Calculated properties

Crystal & Space group & Method & Magnetization M [Bohr magnetons per atom] \\
\hline
CsScTe2 & R-3m & r²SCAN+rVV10 & 0.00 \\